First-principles data

When SbBr (space group P2₁/m) is calculated with r2SCAN+rVV10, the shear modulus is 6 GPa and the Young's modulus E is 15 GPa. When Be₂IrCo (space group Fm3̄m) (nonmagnetic calculation) is calculated with r²SCAN, the shear modulus is 122 GPa and the Young's modulus E is 312 GPa. When Fe₇Co₃SbO₁₆ (space group P6₃mc) is calculated with r2SCAN+U, the shear modulus is 74 GPa and the Young's modulus E is 194 GPa. We ran r2SCAN+rVV10 on BiCaSiO₄Cl (space group P2/c) and found that its shear modulus is 51 GPa and its Young's modulus E is 132 GPa. When Co20Ni3B6 (space group Fm-3m) is calculated with r²SCAN, the shear modulus is 87 GPa and the Young's modulus E is 232 GPa. When CuCaSeF (space group P4/nmm) is calculated with r²SCAN, the shear modulus is 34 GPa and the Young's modulus E is 89 GPa. When GaGe₂As (space group Pmn2₁) is calculated with r²SCAN, the shear modulus is 50 GPa and the Young's modulus E is 122 GPa. We ran r²SCAN on PbTi₈HfSi₂C₆ (space group P3̄m1) and found that its shear modulus is 112.4 GPa and its Young's modulus E is 278 GPa.